Within r²SCAN+rVV10, Ba4SbOTe [Cmcm] is found to have an imaginary part of the dielectric constant due to interband transitions at 3 eV of 5.2 and an imaginary part of the dielectric constant due to interband transitions at 5 eV of 6.0.
Sc8CO3S3 [R-3m] was studied in r²SCAN, where its imaginary part of the dielectric constant due to interband transitions at 0.5 eV equals 63, its imaginary part of the dielectric constant due to interband transitions at 0.75 eV equals 32, its imaginary part of the dielectric constant due to interband transitions at 1 eV equals 26, its imaginary part of the dielectric constant due to interband transitions at 1.25 eV equals 26, its imaginary part of the dielectric constant due to interband transitions at 1.5 eV equals 16 and its imaginary part of the dielectric constant due to interband transitions at 2 eV equals 8.6.
Within r²SCAN, CuNiYLa [Amm2] is found to have an imaginary part of the dielectric constant due to interband transitions at 3 eV of 11 and an imaginary part of the dielectric constant due to interband transitions at 5 eV of 6.2.
Within r²SCAN, Ga3CuPt2 [R-3c] is found to have an imaginary part of the dielectric constant due to interband transitions at 3 eV of 11 and an imaginary part of the dielectric constant due to interband transitions at 5 eV of 8.1.
Within r²SCAN, CuNiBaSi [P-3m1] is found to have an imaginary part of the dielectric constant due to interband transitions at 0.5 eV of 23, an imaginary part of the dielectric constant due to interband transitions at 0.75 eV of 17, an imaginary part of the dielectric constant due to interband transitions at 1 eV of 21, an imaginary part of the dielectric constant due to interband transitions at 1.25 eV of 15, an imaginary part of the dielectric constant due to interband transitions at 1.5 eV of 16 and an imaginary part of the dielectric constant due to interband transitions at 2 eV of 11.
V3Cr2Ga [P4/mmm] was studied in r²SCAN, where its imaginary part of the dielectric constant due to interband transitions at 3 eV equals 30 and its imaginary part of the dielectric constant due to interband transitions at 5 eV equals 9.8.
ZnAu6Ni [P4/mmm] was studied in r²SCAN, where its imaginary part of the dielectric constant due to interband transitions at 3 eV equals 8.7 and its imaginary part of the dielectric constant due to interband transitions at 5 eV equals 5.1.
Within r²SCAN+rVV10, SnAu2Te3 [Imm2] is found to have an imaginary part of the dielectric constant due to interband transitions at 3 eV of 11 and an imaginary part of the dielectric constant due to interband transitions at 5 eV of 6.8.